First-principles data

DFT-HSE06 predicts that Rh2UGe2 [#139] (uniaxial strain ∥ [100]: +2.4%, transverse dimensions constant) has a near-Fermi-level density of states (DOS, window half-width ≈ 0.4 eV) of 0.349 states/eV per atom and a largest local magnetic moment (spin contribution) of 2.421 μB.

MGGAC predicts that Zr8SiC3 [#166] (at a pressure of 4 GPa) has a near-Fermi-level density of states (DOS, window half-width ≈ 0.4 eV) of 0.485 states/eV per atom.